Compound  Space group  System  Functional  Wavenumber of the lowest-lying optical phonon at the Brillouin zone centre (negative if imaginary) [cm-1]
CH6BF4N3  R3m, rhombohedral  under an applied pressure of 3 GPa  PET-OMat-S+D3(BJ) (machine-learned potential)  37.43